{"formula": "CuGa3O5", "sg": "P-6m2", "xc": "r2SCAN+U+rVV10", "rigidity modulus [GPa]": 62, "Young's modulus of elasticity [GPa]": 169}